- added ruthenium atom in amorphous SiO2 with OH/Si = 1/6, q = +3, midgap Fermi level, mean over the most stable site in each supercell: HSE06 on r2SCAN geometries (remark: not checked against measurements; the glass is a bond-switching model) solution energy relative to an isolated Ru atom 2.67 eV
- Ti5Si3 in P63/mcm, Na on Ti's site, the lowest of the inequivalent sites, rich limits set by the pure elements or spontaneous vacancies, ignoring other compounds: RPBE on r2SCAN geometries (remark: not checked against measurements) defect formation energy of dissolved Na, Ti-rich chemical potentials, bulk Na reference 2.85 eV, defect formation energy of dissolved Na, Si-rich chemical potentials, bulk Na reference 1.65 eV
- an extra Li atom in amorphous SiO2 of low density, charge +1, Fermi level at mid-gap, mean over cells' lowest sites: DFT-r2SCAN (remark: not checked against measurements; the glass is a bond-switching model) formation energy in the Li-rich limit (bulk Li reference) -1.66 eV, solution energy relative to an isolated Li atom -3.24 eV
- IrAl in Pm-3m, N interstitial defect, ground-state site, N source gas: N2: RPBE on rescaled r2SCAN geometries (remark: not checked against measurements; the real crystal is probably full of vacancies, unlike this ideal one) E_sol (no ZPE) 3.34 eV, heat of solution with the ZPE correction calculated in r2SCAN 3.39 eV
- an extra Pt atom in amorphous Ti37Al27C36, relaxed from the largest voids, mean over sites: DFT-r2SCAN (remark: not checked against measurements; a learned potential made the glass) formation energy in the Pt-rich limit (bulk Pt reference) -1.56 eV
- added Zr atom in a-TaN, largest-void insertion with ionic relaxation, mean of the per-site values: PBEsol on r2SCAN geometries (remark: not checked against measurements; a learned potential made the glass) formation energy in the Zr-rich limit (bulk Zr reference) -1.59 eV
- interstitial metal atom, Cd, in organosilicate low-k dielectric (SiCOH) with [CH3]/[Si] = 2/3, in the 0 charge state, mean over the most stable site of each cell: r2SCAN+rVV10 on r2SCAN geometries (remark: not checked against measurements; the glass is a bond-switching model) formation energy in the Cd-rich limit (bulk Cd reference) 1.03 eV, solution energy relative to an isolated Cd atom -0.30 eV
- V2AlC in P63/mmc, interstitial Cu: PBEsol on r2SCAN geometries (remark: not checked against measurements) Cu defect formation energy (reference: elemental bulk Cu) 2.08 eV
- a-C:H with a hydrogen content of 36 at.% (simulation cell C96H54), one CO2 molecule, deepest energy well in a single cell, centered 2.8 Å from the closest atom of the undisturbed matrix, with a closest contact of 2.45 Å between O and H: r2SCAN+rVV10 (remark: not checked against measurements; the glass is a bond-switching model; for the intact gas, which may also react with the glass) solution energy E_sol (gas-phase reference, negative = bound) -0.52 eV, ΔZPE of dissolution 0.02 eV
- molybdenum mononitride in Pnma, Ag interstitial defect: optB86b-vdW on r2SCAN geometries (remark: not checked against measurements; the perfect host can distort, which makes this less sure; it pushes an atom of N off its site) Ag defect formation energy (reference: elemental bulk Ag) 9.38 eV
- added Mo atom in a-GeO2, q = +2, midgap Fermi level, mean over the most stable site in each supercell: DFT-r2SCAN (remark: not checked against measurements; a learned potential made the glass) formation energy in the Mo-rich limit (bulk Mo reference) -0.47 eV, solution energy relative to an isolated Mo atom -6.09 eV
- ditungsten carbide in P-31m, Mo interstitial defect: RPBE on r2SCAN geometries (remark: not checked against measurements) Mo defect formation energy (reference: elemental bulk Mo) 5.78 eV
- SiO2 (amorphous, ordinary density, from bond switching), one H2 molecule, deepest energy well in a single cell, centered 3.09 Å from the closest atom of the undisturbed matrix, with a closest contact of 2.74 Å between H and O: r2SCAN on r2SCAN+rVV10 geometries (remark: not checked against measurements; the glass is a bond-switching model) solution energy E_sol (gas-phase reference, negative = bound) -0.06 eV
- copper dialuminide in I4/mcm, fluorine trapped by the aluminum vacancy, F coordination: 2 Al, incl. E_f(V_Al) vs. elemental Al, F source: F2 gas: DFT-r2SCAN (remark: not checked against measurements) E_sol (no ZPE) -2.52 eV, zero-point-corrected energy of solution ΔE_sol -2.50 eV
- an extra Cu atom in amorphous TiSi, relaxed from the largest voids, mean over sites: DFT-r2SCAN (remark: not checked against measurements; a learned potential made the glass) formation energy in the Cu-rich limit (bulk Cu reference) -0.01 eV
- tantalum diboride in P6/mmm, H interstitial defect, most stable position, H coordination: 2 B + 3 Ta, H source: H2(g): PBEsol on rescaled r2SCAN geometries (remark: not checked against measurements; the real crystal is probably full of vacancies, unlike this ideal one) E_sol (no ZPE) 2.42 eV, heat of solution with the ZPE correction calculated in r2SCAN 2.51 eV